Computed values

PBEsol run on aluminum carbide (space group No. 12) (remark: doubtful: it relaxed to a cell whose proportions differ from the given one's by over 8%) finished: median optical excitation energy = 5.548 eV